Simulation summary

With GGA-PBEsol, we obtain for SiGeC4N8 [P-43m] (remark: doubtful: the cell and its end members may not have kept one structure) a ΔE_mix vs. Pn-3m SiC2N4 and Pn-3m GeC2N4 of -0.132 meV atom⁻¹.